Calculated properties

Task: estimate the AMSET without the carriers' screening of phonons (r²SCAN's bands fitted to HSE06's, with spin-orbit coupling) result for SiS in Cmc2_1, #36.
Answer: hole mobility at 600 K (AMSET) 26 cm2/V·s, p-type PF_max (AMSET, 600 K) 9.0 μW/(cm K²), AMSET thermopower at 600 K for 10¹⁹ cm⁻³ hole doping 359 μV/K, peak p-type ZT at 600 K with an assumed lattice thermal conductivity 0.42, hole mobility μh at 600 K along the second-highest-mobility axis (AMSET) 12 cm2/V·s and intrinsic hole–polar-phonon scattering rate at 600 K 129.5 per ps

Task: estimate the r²SCAN+rVV10 result for ZnAlAsS in R3m, #160.
Answer: lattice thermal conductivity along the a axis at 300 K from the Boltzmann transport equation with r2SCAN 19.82 W/m·K, lattice thermal cond. κ_latt ∥ b (T = 300 K, r2SCAN, Boltzmann eq.) 19.82 W/m·K, κL along c at 300 K (r2SCAN-BTE) 18.87 W/m·K, κ-weighted median phonon MFP (r2SCAN, BTE, 300 K) 196.7 nm, r2SCAN-BTE orientationally averaged lattice thermal conductivity at 300 K in the isotopically pure limit 20.14 W/m·K and four-phonon scattering fraction for heat-carrying modes at 300 K from the Boltzmann transport equation with r2SCAN 12.6 %

Task: estimate the AMSET (on r²SCAN's bands) result for cubic BaSnO3 in Pm-3m, #221.
Answer: μe in the photodiode 195.0 cm2/V·s and photodiode hole mobility μh 6.1 cm2/V·s

Task: estimate the r2SCAN result for AgZnInTe3 in I-42d, #122.
Answer: ρ 5.78 g/cm^3, energy above the convex hull of competing phases 11 meV/atom and E_coh 2.69 eV atom⁻¹

Experimentally, CdSnO3 (perovskite type, Pnma) has a density of 7.615 g/cm³ (X-ray cell volume).
Task: estimate the r2SCAN result for ilmenite CdSnO3 in R-3, #148.
Answer: ρ 7.13 g/cm^3, energy above the convex hull of competing phases 1 meV/atom and E_coh 4.21 eV atom⁻¹

Q: What does r²SCANh give for Mg2Ti3O8 in P6_3mc, #186?
A: The electronic part of the relative permittivity (εel) is 4.32, the frequency of the lowest-lying optic mode at the zone centre is -81 cm^-1 and the maximum zone-center phonon frequency with LO-TO splitting is 788 cm^-1.

Task: estimate the HSE06 result for AgCl2 in P-1.
Answer: calculated Eg^dir 0.60 eV

Q: What does r²SCAN with the coupling to phonons give for Ti6O in P-31c, #163?
A: The γ (r2SCAN, with SOC correction if any) is 13.64 mJ/(mol K²).